Computed values

Compound  Symmetry  Case  Method  Remark  Result
molecular O2 trapped interstitially in an amorphous In/Ga/Zn oxide, In:Ga:Zn = 1:2:1  -  at a site beside a void where it rests at charge 0 as a triplet O2 molecule, with O bonded to In at 2.59 Å, and O bonded to In at 2.45 Å, Fermi level at the conduction band minimum, against O2 gas  HISS  a learned potential made the glass; not checked against measurements, and a related check on crystals missed; without dispersion; one site in one model  defect formation energy, q = 0 0.66 eV; defect formation energy, q = -2 -2.18 eV
N on O's site in amorphous InGaZnO4 of low density (5.53 g/cm³)  -  at an O site originally bonded to Ga at 1.88 Å, Zn at 1.96 Å, Zn at 2.03 Å, Zn at 2.12 Å, Fermi level at the conduction band minimum, against ½N2 and ½O2  DD-PBE0  a learned potential made the glass; not checked against measurements, and a related check on crystals missed; one site in one model; includes a lasting rearrangement of the glass  defect formation energy, q = +1 5.46 eV
F interstitial in 2:3:1 (In:Ga:Zn) amorphous In-Ga-Zn oxide  -  at a site where it rests at charge -1 as a fluoride ion, with F bonded to In at 2.21 Å, In at 2.23 Å, In at 2.44 Å, In at 2.46 Å, Fermi level at the conduction band minimum, against ½F2  HSE  a learned potential made the glass; not checked against measurements; one site in one model  defect formation energy, q = -1 -2.90 eV
NH2* on NH-precovered Ir(111), 3.9 NH nm⁻²  -  1.03 nm² of surface per periodic cell  optB88-vdW//rev-vdW-DF2  the same calculation in rev-vdW-DF2 missed its lab check on clean surfaces; the layer has a lower arrangement that the search missed; the search may have missed a lower arrangement of the layer  ΔE_form (ref. NH3(g) and H2(g)) -0.06 eV; ΔE_ads relative to the clean surface (positive = weaker adsorption) 0.41 eV
interstitial O atom near the interface of a HfO2 layer on Si(001)  -  3.5 Å into the Si from interface 1, the upper (001) face of Si against HfO2, bonded to 2 Si at charge 0, Fermi level at the VBM of Si, against O2 molecules  r²SCAN  one site in one model; not converged with the cell's size; not checked against measurements  formation energy (q = 0) -3.20 eV
adsorbed CH3NH on Hf/N-terminated HfN(100)  -  -  optB88-vdW//rev-vdW-DF2  the same calculation in rev-vdW-DF2 missed its lab check; the program warned about an electronic state  formation energy (gas-phase references: CH4, NH3, H2) -0.30 eV
Cu(cyclo[CCH2CH2CHCHCH2CH2CH])(hfac) adsorbed on Al-terminated θ-CuAl2(001)  -  hfac: hexafluoroacetylacetonate  optB88-vdW//rev-vdW-DF2  the same calculation in rev-vdW-DF2 missed its lab check; the surface itself rearranges  E_form (ref. Cu(s), CH4(g), H2O(g), HF(g), H2(g)) 13.88 eV
Al(CH3)3F adsorbate on Al-terminated RuAl(100) bearing 16.7 F atoms nm⁻²  -  1.07 nm² of surface per periodic cell  rev-vdW-DF2  this method missed its lab check on clean surfaces; the surface itself rearranges; an adsorbed state may be short-lived; the search may have missed a lower arrangement of the layer  E_f (vs. Al(s), CH4(g), HF(g), H2(g)) 0.89 eV
O_i in a-Ga2O3  -  site geometry at q = 0: peroxide, O(1)–Ga 2.07, 2.08 Å, O(2)–Ga 1.92, 1.96 Å, EF = EC, ½O2 reference  DD-PBE0  a learned potential made the glass; not checked against measurements, and a related check on crystals missed; one site in one model  defect formation energy, q = 0 0.75 eV; defect formation energy, q = -2 -3.37 eV
O vacancy occupied by two H in amorphous In-Ga oxide with In:Ga = 1:1  -  average over sites, Fermi energy at the conduction band bottom, with respect to ½O2 and ½H2  DD-PBE0  a learned potential made the glass; not checked against measurements  defect formation energy, q = +2 3.87 eV; defect formation energy, q = 0 4.00 eV
SiCl2CH3 on Si-terminated NbSi2(10-12)  -  -  RPBE//rev-vdW-DF2  the same calculation in rev-vdW-DF2 missed its lab check  formation energy relative to CH4(g), SiH4(g), HCl(g) and H2(g) -1.11 eV
adsorbed CH2CHCH2 on Al/Ni-terminated NiAl(110)  -  -  RPBE//rev-vdW-DF2  the same calculation in rev-vdW-DF2 missed its lab check  ΔE_form (ref. CH4(g) and H2(g)) 3.93 eV
nitrogen substituting for oxygen in amorphous indium zinc oxide with In:Zn = 5:1  -  average over sites, Fermi energy at the conduction band bottom, with respect to ½N2 and ½O2  r²SCAN  a learned potential made the glass; not checked against measurements, and a related check on crystals missed; a single hole may be bound too weakly  defect formation energy, q = 0 4.61 eV
CCHCHC adsorbed on Ru(0001) precovered with 9.8 O per nm²  -  1.02 nm² cell  rev-vdW-DF2  this method missed its lab check on clean surfaces  ΔE_form (ref. CH4(g) and H2(g)) 4.89 eV; ΔE_ads relative to the clean surface (positive = weaker adsorption) 1.51 eV
Mo((CH3)3CN)2(CH3NCH2)(N(CH3)2) adsorbed on Mo(110) precovered with 14.3 Si per nm²  -  1.75 nm² of surface per periodic cell  optB88-vdW//rev-vdW-DF2  the same calculation in rev-vdW-DF2 missed its lab check on clean surfaces; the surface itself rearranges; an adsorbed state may be short-lived  E_f (vs. Mo(s), CH4(g), NH3(g), H2(g)) 8.00 eV; ΔE_ads relative to the clean surface (positive = weaker adsorption) 2.75 eV
Al(N,N'-dimethylacetamidinate)(CH3) fragment on Al/Ir-terminated IrAl(110)  -  Me-amd: N,N'-dimethylacetamidinate  optB88-vdW//rev-vdW-DF2  the same calculation in rev-vdW-DF2 missed its lab check  E_f (vs. Al(s), CH4(g), NH3(g), H2(g)) 1.45 eV
V_O near the a-SiO2/a-InGaZnO4 interface, model 2  -  interface 1, depth 5.7 Å into a-SiO2, first shell of 2 Si, Fermi energy at the a-InGaZnO4 VBM, molecular O2 as reference  HSE  one site in one model; not checked against measurements  formation energy (q = +2) 1.77 eV; formation energy (q = +1) 4.69 eV; formation energy (q = 0) 5.06 eV
adsorbed CHNC on Co(0001)  -  -  optB88-vdW//rev-vdW-DF2  the same calculation in rev-vdW-DF2 missed its lab check  formation energy (gas-phase references: CH4, NH3, H2) 3.82 eV
W2N  I4_1/amd  neutral V_W defect  optB86b-vdW on r2SCAN geometries  not checked against measurements; may be off by 1 eV or more, as the host rearranges round the W vacancy; the host's order may not be its lowest; two searches gave different forms of the vacancy; the vacancy reconstructs  formation energy relative to bulk W -2.15 eV
CH3N(ads) on CoSi2(111) with Si termination and a precoverage of 13.5 Si/nm²  -  1.12 nm² of surface per periodic cell  optB88-vdW//rev-vdW-DF2  the same calculation in rev-vdW-DF2 missed its lab check on clean surfaces; the surface itself rearranges  formation energy (gas-phase references: CH4, NH3, H2) 0.18 eV; ΔE_ads relative to the clean surface (positive = weaker adsorption) -0.85 eV
CCN adsorbate on Ru/Si-terminated RuSi(110) in the CsCl structure  -  -  optB88-vdW//rev-vdW-DF2  the same calculation in rev-vdW-DF2 missed its lab check  formation energy (gas-phase references: CH4, NH3, H2) 4.42 eV
W  Im-3m  V_W defect, bigger simulation cell, 250 atomic sites  GGA-PBEsol  the same calculation in r2SCAN missed its lab check on diffusion in compounds, but not in pure metals  formation energy 3.38 eV
V_O near the orthorhombic Hf0.5Zr0.5O2(100)/amorphous SiO2 interface  -  5.8 Å into the amorphous SiO2 from interface 2, at a site bonded to 2 Si, Fermi level at the VBM of orthorhombic Hf0.5Zr0.5O2, against O2 molecules  HSE  one site in one model; not checked against measurements  formation energy (q = +2) 2.50 eV; formation energy (q = +1) 3.74 eV; formation energy (q = 0) 4.61 eV
an O vacancy holding one H in amorphous In-Ga-Zn oxide (In:Ga:Zn = 1:3:6)  -  mean over sites, Fermi level at the conduction band minimum, against ½O2 and ½H2  DD-PBE0  a learned potential made the glass; not checked against measurements  defect formation energy, q = +1 3.87 eV